Simulation summary

| formula | system | functional | remark | result |
|---|---|---|---|---|
| Y solute at the (10-12)[1-210] symmetrical tilt grain boundary in hcp Ru | Ru substitutional site, 3.4 Å off the boundary plane, 1 solute/0.69 nm² | r²SCAN | this method missed its lab check | E_seg vs. substitutional solute in bulk Ru (E_seg < 0: segregation favored) -1.01 eV |
| Ag at the coincidence interface of Ru(0001) with bcc Ta(110) | one solute atom per 0.76 nm², matched at 6:5 surface cells, rotated by 19.5°, Ta strained by 0.2% and -1.8% | GGA-PBEsol | not checked against measurements; an idealized interface, with no sites tried inside the Ta | segregation energy at the preferred site with respect to the substitutional position in bulk Ru (negative = exothermic) -0.66 eV |
| Zn at the Ru(0001)/N-terminated WC-type TaN(0001) coincidence interface | one solute atom per 1.01 nm², with TaN strained 2.2% and 2.2% to fit a 16:13 surface-cell match at 13.9° rotation | RPBE | not checked against measurements; an idealized interface, with no sites tried inside the TaN | segregation energy at the preferred site with respect to the substitutional position in bulk Ru (negative = exothermic) -0.94 eV |
| Zr at the Ru(0001)/Si-terminated 3C-SiC(111) coincidence interface | solute at an Ru site, 1.2 Å from the interface plane, 0.76 nm² of interface per solute atom, matching 4:3 surface unit cells, rotated 30°, SiC at 1.4% and 1.4% strain | r²SCAN | not checked against measurements; an idealized interface, with no sites tried inside the SiC | E_seg vs. substitutional solute in bulk Ru (E_seg < 0: segregation favored) -0.14 eV |
| Mo at the Ru(0001)/TiN(001) coincidence interface | solute occupying the most compressed Ru site, one per 1.01 nm², surface cells matched 16:11, rotated by 4.3°, TiN strained 3.1% and -0.2% | r²SCAN | not checked against measurements; an idealized interface, with no sites tried inside the TiN | E_seg vs. substitutional solute in bulk Ru (E_seg < 0: segregation favored) -0.11 eV |